We ran r2SCAN+rVV10 on Li2PtI6 in No. 148 and found that its mean Li Bader volume is 4.0 Å3, its mean Pt Bader volume is 18.6 Å3 and its mean I Bader volume is 43.1 Å3. We ran r2SCAN+rVV10 on Cs4Hg3Br10 in I4/mmm and found that its mean Cs Bader volume is 39.5 Å3, its mean Hg Bader volume is 20.5 Å3 and its mean Br Bader volume is 37.7 Å3. When Tl8Pb in I4/mmm is calculated with r2SCAN, the mean Tl Bader volume is 30.1 Å3 and the mean Pb Bader volume is 31.6 Å3. When K3ScCr2Se6 in No. 12 is calculated with r2SCAN, the mean K Bader volume is 20.9 Å3, the mean Sc Bader volume is 10.8 Å3, the mean Cr Bader volume is 11.2 Å3 and the mean Se Bader volume is 32.8 Å3.